Simulation summary

Al2SrTe4 [I422], -1.5% biaxial strain in the (001) plane
functional: rVV10
ΔE vs. the undeformed cell: 2.596 meV per atom
mean biaxial stress (tension positive): -0.837 GPa

CrCo5 [Cmmm]
functional: AM05
remark: doubtful
net magnetic moment μ: 0.61 μB per atom